{"formula": "the reaction 2 RuCl2(CO)3(g) + 13/3 SiH3N(CH3)2(g) → Ru2Si3(s) + 4/3 SiHCl3(g) + 13/3 CH3NCH2(g) + 6 CO(g) + 8 H2(g)", "xc": "CCSD(T) with measured sublimation enthalpies and rev-vdW-DF2's formation energy of the solid", "enthalpy change of the reaction at 298 K [eV]": 0.70}
{"formula": "reaction Co(iPr-amd)2(g) + 2 SiH4(g) → CoSi2(s) + 2 CH3CCH(g) + 4 CH3CN(g) + C2H4(g) + 9 H2(g)", "case": "iPr-amd: N,N'-diisopropylacetamidinate", "xc": "ωB97M(2) with measured sublimation enthalpies and rev-vdW-DF2's formation energy of the solid", "remark": "the same calculation in ωB97M-V missed its lab check", "enthalpy change of the reaction at 298 K [eV]": 7.41}